Simulation summary

HfF4(100), ligand transfer F* + SiCl(CH3)3 → Cl* + SiF(CH3)3, which hands Cl to a top Hf atom (originally bonded to 6 F), 1.52 nm² cell; r²SCAN+rVV10; Cl-Hf distance at the transition state (a bond that the reaction forms) 2.46 Å; Si-F distance at the transition state (a bond that the reaction forms) 2.13 Å; Si-Cl distance at the transition state (a bond that the reaction breaks) 2.68 Å; F-Hf distance at the transition state (a bond that the reaction breaks) 2.00 Å; lower bound on the transition state's imaginary frequency 176 cm-1